At the HSE06 level, a substitutional Cl impurity (Cl_C) in diamond (C) (charge 0, spin 3/2, about C2v symmetry, nucleus: C with 3 C at 1.48 to 1.49 Å and 1 Cl at 2.05 Å, with the most spin, mean of 2 alike) (remark: the ground state is unsure) shows a ¹³C hyperfine tensor eigenvalue with the smallest absolute value of 27.7 MHz, a principal ¹³C hyperfine coupling constant of intermediate magnitude of 28.2 MHz, an A(¹³C) principal value (largest in magnitude) of 99.8 MHz and a core-polarization correction to the ¹³C Fermi-contact hyperfine coupling of -28.6 MHz.

According to HSE06, F on C's site next to P on Si's site in 4H-SiC in P63mc (4H polytype, charge +1, spin 1/2, on the hexagonal site of Si and the quasi-cubic site of C, about C1 symmetry, nucleus: C with 1 P at 1.87 Å and 3 Si at 1.88 to 1.91 Å, 4.88 Å from the atom with the most spin) has a ¹³C hyperfine tensor eigenvalue with the smallest absolute value of 28.2 MHz, a principal ¹³C hyperfine coupling constant of intermediate magnitude of 28.5 MHz, an A(¹³C) principal value (largest in magnitude) of 35.3 MHz and a core-polarization correction to the ¹³C Fermi-contact hyperfine coupling of -1.84 MHz.